Calculated properties

With transition-state theory on rev-vdW-DF2//r2SCAN+rVV10, we obtain for the reaction O-[C3H9Si]* + Ir(MeCp)(chd) → O-Ir(chd)* + [C3H9Si]MeCp (Ir(MeCp)(chd) = (1,3-cyclohexadiene)(methylcyclopentadienyl)iridium) at a full inhibitor layer of (dimethylamino)trimethylsilane (bound by SiMe3(NMe2) + H* → SiC3H9* + C2H7N; 0.7 per nm²) on methylated amorphous SiO2 (a model of SiOCH), with 2.8 Si-CH3 and 1.4 OH per nm² (1.45 nm² cell, gas at 10 Pa) (remark: not checked against measurements; a higher saddle may lie on the way; one patch of a glass that a learned potential made; the slab may have a lower form; with estimated vibrations) a base-10 logarithm of the per-site net rate in s⁻¹ at 150 °C, assuming no competing reactions of -33.7, a base-10 logarithm of the per-site net rate in s⁻¹ at 250 °C, assuming no competing reactions of -27.5 and a base-10 logarithm of the per-site net rate in s⁻¹ at 350 °C, assuming no competing reactions of -23.3.

With transition-state theory on rev-vdW-DF2//r2SCAN+rVV10, we obtain for tetrakis(dimethylamido)hafnium adsorbed on a full inhibitor layer of butyltrihydroxysilane (bound by Si(nBu)(OH)3 → SiC4H11O3* + ½ H2; 5.1 per nm²) on pristine Ru(0001) (1.57 nm² surface unit cell, gas-phase pressure of 10 Pa) (remark: not checked against measurements; with estimated vibrations) a common logarithm of the fraction of sites occupied by the intact molecule at equilibrium at 250 °C, disregarding reactions of -10.6.

With transition-state theory on optB88-vdW//r2SCAN+rVV10, we obtain for the reaction NiCp2 → Ni(C5H5)* + C5H5* (NiCp2 = bis(cyclopentadienyl)nickel) at a full inhibitor layer of aniline (bound by aniline → C6H6N* + ½ H2; 4.5 per nm²) on pristine TiN(100) (1.78 nm² surface unit cell, gas-phase pressure of 10 Pa) (remark: not checked against measurements; from a constrained structure, not a true saddle; its electronic state is in doubt; with estimated vibrations) a log10 of the surface reaction rate constant relative to the adsorbed state, k in s⁻¹, T = 250 °C of -62.8.

Calculations on the reaction MoCl5 → MoCl4* + Cl* at a full inhibitor layer of (dimethylamino)trimethylsilane (bound by SiMe3(NMe2) → SiC5H14N* + ½ H2; 2.0 per nm²) on pristine Cu(100) (1.01 nm² supercell) with r2SCAN+rVV10 (remark: not checked against measurements) yield a ΔEr for forming the adsorbed products from the non-interacting reactants of -2.92 eV.

With transition-state theory on rev-vdW-DF2//r2SCAN+rVV10, we obtain for the reaction AlMe2(OiPr) → AlMe(OiPr)* + Me* (AlMe2(OiPr) = isopropoxodimethylaluminium) at a full inhibitor layer of butanethiol (bound by BuSH → C4H9S* + ½ H2; 6.1 per nm²), less one molecule per cell, on bare W(110) (1.48 nm² cell, gas at 10 Pa) (remark: not checked against measurements; from a constrained structure, not a true saddle; the inhibitors move aside, over an unknown barrier; the reference layer relaxed to a lower form; the top may be a constrained point on the way into the layer; with estimated vibrations) an Arrhenius activation energy at 250 °C, relative to the adsorbed state of 0.93 eV, a log10 of the surface reaction rate constant relative to the adsorbed state, k in s⁻¹, T = 250 °C of 3.1, a log10 of the backward rate constant (s⁻¹) at 250 °C of 3.5 and a log₁₀ of the forward reaction rate per surface site (s⁻¹) at 250 °C, back reaction ignored of -6.4.

Calculations on the reaction O-H* + HfCl4 → O-HfCl3* + HCl at a full inhibitor layer of 1,2,4-triazole (bound by triazole + OH* → C2H2N3* + H2O; 4.2 per nm²) on OH-terminated amorphous HfO2 (6.7 OH nm⁻²) (1.19 nm² surface unit cell, gas-phase pressure of 10 Pa) with transition-state theory on optB88-vdW//r2SCAN+rVV10 (remark: not checked against measurements; from a constrained structure, not a true saddle; one patch of a glass that a learned potential made; with estimated vibrations) yield a base-10 logarithm of the per-site net rate in s⁻¹ at 150 °C, assuming no competing reactions of -17.2, a base-10 logarithm of the per-site net rate in s⁻¹ at 250 °C, assuming no competing reactions of -11.9 and a base-10 logarithm of the per-site net rate in s⁻¹ at 350 °C, assuming no competing reactions of -10.0.

With rev-vdW-DF2//r2SCAN+rVV10, we obtain for the reaction Mo(PhEt)2 → C16H19Mo* + H* (by C-H scission; Mo(PhEt)2 = bis(ethylbenzene)molybdenum) on pristine Co(0001) (1.47 nm² supercell) (remark: not checked against measurements; a structure isn't fully relaxed) an annealed-surface reaction energy, separated reactants to adsorbed products of -2.04 eV.

Calculations on the reaction C2H3O2* → CH3* + CO2 at a full inhibitor layer of acetic acid (bound by AcOH → C2H3O2* + ½ H2; 7.2 per nm²) on pristine Pt(111) (1.67 nm² supercell) with transition-state theory on rev-vdW-DF2//r2SCAN+rVV10 (remark: r2SCAN+rVV10 missed its lab check on layers' densities and losses; a higher saddle may lie on the way; faster ways of decomposing weren't searched) yield a base-10 logarithm of the per-site net rate in s⁻¹ at 150 °C, assuming no competing reactions of -14.8, a base-10 logarithm of the per-site net rate in s⁻¹ at 250 °C, assuming no competing reactions of -9.4, a base-10 logarithm of the per-site net rate in s⁻¹ at 350 °C, assuming no competing reactions of -5.8 and a base-10 logarithm of the per-site net rate in s⁻¹ at 450 °C, assuming no competing reactions of -3.1.